DFT results

formula, space group, theory, PBEsol refractive index, PBEsol birefringence
Ba₂SbI, #166, "PBEsol, on the structure from r2SCAN+rVV10, of the electrons alone", 2.634, 0.239